First-principles data

Crystal & Case & Method & Remark & s-projected atomic spin population (PAW sphere) [electrons] \\
\hline
a-InGaZnO4 at a low density of 5.53 g/cm³ & H atom (neighbours Ga at 1.65 Å (which has 3 O), Zn at 1.75 Å (3 O); nearest O at 2.69 and 2.75 Å; H at 2.27 Å) at an O vacancy holding two H (charge +1; as two H on metals; the missing O was bonded to 2 In, 1 Ga and 1 Zn; nearest metals Ga at 1.7 Å, Zn at 2.0 Å, In at 2.6 Å, In at 2.9 Å and Ga at 3.1 Å) & r2SCAN & a learned potential made the glass; the structure isn't a minimum in HSE06; this form is never the stable one in HSE06 & 0.010 \\